Simulation summary

crystal, case, functional, remark, result
alpha-cristobalite SiO2 (101) surface carrying 4.9 × 10¹⁴ single silanols/cm², "band of the antisymmetric C-H stretch of CH3 bonded to N (the 3rd highest in wavenumber of 3 such; one mode per cell) at the reacting site after the step O-H* + Hf(NEtMe)4 → O-Hf(NEtMe)3* + HNEtMe, 1.6 nm² per periodic cell", rev-vdW-DF2, the product may have lower forms, mean length of the stretching bonds 1.111 Å
clean Si(001)-2×1, "band of the antisymmetric B-H stretch of BH2 bonded to Ge (one mode per cell) at the reacting site after the step BH3(g) → BH2* + H* (at neighbouring atoms of two dimers in one row (bare Si and bare Ge)), 2.4 nm² cell", r2SCAN+rVV10, the product may have lower forms, mean length of the stretching bonds 1.190 Å; Cartesian force constant between the bond's two atoms (along the bond) 22.8 eV/Å²